DFT results

MACE-MPA-0 (machine-learned potential) predicts that GaSb (gallium antimonide) has a volume of 29.8 Å³ per atom.
DFT (PBE) gives IrCuAl4 in I422 (remark: doubtful) a density of states within about 0.2 eV of the Fermi level of 0.360 states/eV per atom.